* orthorhombic Ti6MoRh5 (space group Cmmm): r²SCAN ρλ along the worst axis 12.0 ×10⁻¹⁶ Ω m²
* orthorhombic Ca4InSn3 (space group Pmm2): r²SCAN ρλ along the worst axis 230 ×10⁻¹⁶ Ω m²